formula; symmetry; system; functional; result
hexagonal RuB; P-6m2, no. 187; platinum at the ruthenium position (PtRu), substituted fraction x = 1/18; TM; density of states within about 0.4 eV of the Fermi energy 0.310 states/eV per atom
trigonal PtBi2; P-3m1, no. 164; neutral platinum self-interstitial (Pt(i)), supercell of 27 atoms; HSE06; density of states within about 0.4 eV of the Fermi energy 0.467 states/eV per atom
cubic TaW2Mo; Fm-3m, no. 225; neutral vacant tungsten site (VW), supercell of 32 atoms; BEEF-vdW; density of states within about 0.4 eV of the Fermi energy 0.579 states/eV per atom
trigonal Nb2CuCS2; P3m1, no. 156; neutral copper-on-sulfur antisite (CuS) (6-fold site), supercell of 24 atoms; r2SCAN; density of states within about 0.4 eV of the Fermi energy 0.287 states/eV per atom
tetragonal Mg3Y4Ir; P4/mmm, no. 123; -; EV93; density of states within about 0.4 eV of the Fermi energy 0.818 states/eV per atom
orthorhombic Co3Ni3Si4; Pmm2, no. 25; palladium at the nickel position (PdNi) (next to 2 Co, 3 Ni and 6 Si), substituted fraction x = 1/12; LDA; "density of states within about 0.4 eV of the Fermi energy 0.777 states/eV per atom; spin polarisation near the Fermi level -11.93 %; total magnetic moment per cell 3.381 Bohr magnetons; highest spin moment of any atom 0.456 Bohr magnetons"
NiAs-type IrSn; -; zirconium at the tin position (ZrSn), 12.5% Zr doping; PBEsol; density of states within about 0.4 eV of the Fermi energy 0.492 states/eV per atom
NbSe2; P-6m2; -; rVV10; density of states within about 0.4 eV of the Fermi energy 0.764 states/eV per atom
ZrS; P4/nmm; P substituting for S, 1 in 16; vdW-DF-cx; density of states within about 0.4 eV of the Fermi energy 0.600 states/eV per atom
IrAg2CuAl4; P3m1; neutral Ag-on-Al antisite (next to 3 Ir), 32-atom cell; TM; density of states within about 0.4 eV of the Fermi energy 0.268 states/eV per atom
hexagonal Mn4AlC2As; P-6m2, no. 187; -; r2SCAN; "density of states within about 0.4 eV of the Fermi energy 0.405 states/eV per atom; spin polarisation near the Fermi level -22.41 %; highest spin moment of any atom 2.340 Bohr magnetons"
Pd6BC; P312; -; HSE06; density of states within about 0.4 eV of the Fermi energy 0.290 states/eV per atom
hexagonal La3IrIn3Sn2; P-62m, no. 189; yttrium at the lanthanum position (YLa), 11.1% Y doping; r²SCAN+SOC; density of states within about 0.4 eV of the Fermi energy 0.357 states/eV per atom
tetragonal Mg5In4Ga; P4/mmm, no. 123; -; LDA; density of states within about 0.4 eV of the Fermi energy 0.374 states/eV per atom
trigonal Hf2TaSe3Te3; P3m1, no. 156; neutral tantalum-on-hafnium antisite (TaHf) (next to 6 Te), supercell of 36 atoms; HSE06+D3(BJ); density of states within about 0.4 eV of the Fermi energy 0.313 states/eV per atom
tetragonal FeCoNi4S8; I-4m2, no. 119; nitrogen at the sulfur position (NS) (next to 1 Co and 3 Ni), substituted fraction x = 1/16; PBEsol; density of states within about 0.4 eV of the Fermi energy 0.512 states/eV per atom